Simulation summary

YFe4Sn6, (001)-oriented film, about 9 Å thick (on the ordered crystal's own axes), with Ge for the outermost Sn / HISS / net magnetic moment 0.9 μB/atom
Ba4MnCuSi6 (Fmm2) / MS1 (remark: not the ground state) / net magnetic moment 0.4 μB/atom
MnRh2Ga(110) surface (Fm-3m), 4.2 Å film / PBEsol+SOC (remark: doubtful) / net magnetic moment 1.1 μB/atom
GdDyV2O8 (I-4m2) / DFT (PBEsol) / net magnetic moment 1.0 μB/atom
RuCu4Ni4 (I4/mmm) / r2SCAN meta-GGA / net magnetic moment 0.5 μB/atom
K2IrO4 (C2/m) / HSE06 hybrid DFT / net magnetic moment 0.1 μB/atom
CaFe2Si2(101) surface (I4/mmm), 7.2 Å film / DFT-LDA / net magnetic moment 0.6 μB/atom
MnNi2 (I41/amd) / r2SCAN meta-GGA / net magnetic moment 1.6 μB/atom
Ti2CO, (110)-oriented film, about 8 Å thick, with V for the outermost Ti / DFT (PBEsol) / net magnetic moment 0.1 μB/atom
MnFe3Co(100) surface (Cmmm), 7.9 Å film / DFT (PBEsol) (remark: doubtful) / net magnetic moment 1.8 μB/atom
Ta5Fe(110) surface (P4/mmm), 9.0 Å film / DFT (PBEsol) / net magnetic moment 0.1 μB/atom
Co4Ga3Ge (P4/mmm) / r2SCAN meta-GGA / net magnetic moment 0.3 μB/atom
MgMnIn4Se5S3 (P1) / SCAN+rVV10 / net magnetic moment 0.4 μB/atom
MgNbCo2, (110)-oriented film, about 11 Å thick / HSE06 hybrid DFT / net magnetic moment 0.5 μB/atom
Cu4ZnCoPb2Se8 (Amm2) / DFT (PBEsol) / net magnetic moment 0.1 μB/atom
WCo4Al(10-10) surface (P-3m1), 4.0 Å film / r2SCAN+rVV10 / net magnetic moment 1.2 μB/atom
NaTiAlTaO6 (R3) / PBEsol+SOC / net magnetic moment 0.1 μB/atom
copper aluminate (Fd-3m) / AM05 / net magnetic moment 0.1 μB/atom
Fe5Si(10-10) surface (P-3m1), 6.8 Å film / HSE06 hybrid DFT / net magnetic moment 2.4 μB/atom
Mn2RuSn(110) surface (F-43m), 6.4 Å film / DFT (PBEsol) / net magnetic moment 1.6 μB/atom
Mn2CoO6 (P-31m), sheet, 2 layers / HSE06+D3(BJ) / net magnetic moment 0.8 μB/atom
Fe2Al(100) surface (I4/mmm), 7.2 Å film / r2SCAN+rVV10 / net magnetic moment 1.7 μB/atom
Ti3Pd3Ge2Si, (10-10)-oriented film, about 11 Å thick (on the ordered crystal's own axes), with Pt for the outermost Ge / r2SCAN meta-GGA / net magnetic moment 0.3 μB/atom
FePt2Mn (Cmmm) / HSE06 hybrid DFT / net magnetic moment 2.1 μB/atom
MgFeAlO4 (Imma) / optB88-vdW (remark: not the ground state) / net magnetic moment 0.7 μB/atom; vs lab value: MgFeAlO4 (spinel, Fd-3m): saturation moment per atom 0.043 μB
Mn2Fe3Pd3Ni2 (P4mm) / HSE06 hybrid DFT (remark: not the ground state) / net magnetic moment 2.1 μB/atom
Na4NiPdCr2F14 (C2/m) / HSE06 hybrid DFT (remark: doubtful: a missing or small moment may come from starting with too little spin, or none) / net magnetic moment 0.4 μB/atom
Co3Pt (I4/mmm) / r2SCAN+SOC / net magnetic moment 1.5 μB/atom
LuMn2Ge2(100) surface (I4/mmm), 5.8 Å film / HSE06 hybrid DFT / net magnetic moment 1.4 μB/atom
NpCl3 (P63/m), (0001) surface, 6.3 Å film / r2SCAN meta-GGA / net magnetic moment 1.0 μB/atom
β-cobalt(111) surface, 6.0 Å film / PBEsol+SOC / net magnetic moment 1.7 μB/atom
Ti3MoCo2 (Cmmm) / optPBE-vdW / net magnetic moment 0.1 μB/atom